Q: What does r2SCAN give for Sc4GaGe3O4 [P3m1]?
A: The shear modulus is 47 GPa and the tensile modulus is 123 GPa.

Task: estimate the strained cells' stresses (r²SCAN+rVV10) result for Na2MgSi [F-43m].
Answer: P-wave modulus M as provided to AMSET 68 GPa

Q: What does HSE06 give for NaGa3N3H [Cmc21]?
A: The E_f is -0.4 eV/atom.

Task: estimate the r2SCAN result for the (11-26) surface of NaIO3 [R3c].
Answer: E_surf 0.3 J/m2

Task: estimate the HSE06 result for Sr3Al2Si3O12 [Ia-3d].
Answer: calculated energy band gap 6.4 eV

Task: estimate the strained cells' stresses (r²SCAN+rVV10) result for ordered Cs0.5Na0.5SnSb [R-3m].
Answer: P-wave modulus M as provided to AMSET 47 GPa

Q: What does isotropic Eliashberg theory in r²SCAN give for MgAl7 [Fm-3m] (spin-orbit: if heavy)?
A: The superconducting critical temperature Tc (isotropic Migdal–Eliashberg, r2SCAN, with any spin–orbit coupling correction) is 0.2 K.

Task: estimate the r2SCAN result for beta-pyrochlore CsW2O6.
Answer: principal plasma energy ratio ħω_p,mid/ħω_p,max 1, solar-weighted absorptance of a planar surface 81 %, visible light transmittance of a film 10 nm thick 95 %, plasmonic quality factor −ε1/ε2 at 633 nm 0.00, reflectance R at λ = 633 nm 8 % and ΔR between polarizations at 633 nm 0 points

Q: What does Boltzmann equation in r²SCAN, with Be's mass set to 112 give for beryllium aluminum oxide [R-3] (temperature: 300, mass of: Be, mass: 112.0)?
A: The relative coherence contribution to the lattice thermal conductivity at 300 K (BTE, r2SCAN, one element's mass changed) is 2.98 %, the four-phonon contribution to the total scattering rate of heat-carrying phonons at 300 K with one element's mass modified (BTE, r2SCAN) is 2.9 %, the mean free path Λ50 at which the normalized cumulative κ_lat reaches 0.5 (r²SCAN BTE, one element's mass modified, T = 300 K) is 194.4 nm, the a-axis lattice thermal conductivity κ_lat at 300 K with mass substitution on one element (r2SCAN, phonon BTE) is 18.25 W m-1 K-1, the phonon thermal conductivity along the b axis at T = 300 K from r²SCAN Boltzmann transport calculations with the mass of one atomic species modified is 18.25 W m-1 K-1 and the κL along c at 300 K (r2SCAN BTE, mass of one atomic species changed) is 27.66 W m-1 K-1.

Task: estimate the r2SCAN result for TaSiAs [P4/nmm].
Answer: density 9.78 g/cm³, decomposition energy (negative if stable) -50 meV per atom, cohesive energy Ec 5.68 eV/atom and DOS at the Fermi level 0.24 per eV per atom

Q: What does r2SCAN give for ZrSnO4 [Cmmm]?
A: The calculated energy band gap is 2.9 eV.

Task: estimate the r2SCAN result for LiCa3Al6O12 [Cmm2].
Answer: E_f -3.1 eV/atom